First-principles data

| Formula | Space group | Method | Electron density of states mass [m_e] | Effective density of conduction states at 300 K [per cm³] | Distance to the next conduction band [eV] | Hole mass [m_e] | Hole density of states mass [m_e] | Effective density of valence states at 300 K [per cm³] |
|---|---|---|---|---|---|---|---|---|
| cubic F6Rb2Si | Fm-3m, no. 225 | r²SCAN | 0.54 | 1e+19 | 2.38 | 21 | 36 | 5.5e+21 |
| Ti2RhIrSb2 | Pm | r²SCAN | 1.5 | 4.7e+19 | 0.00 | 0.98 | 3.1 | 1.4e+20 |